Calculated properties

* UCo₅Si₃ [P4/mmm, tetragonal]: PET-OMat-S (machine-learned potential) (remark: without LO-TO splitting) highest optical phonon frequency at Γ 427 cm^-1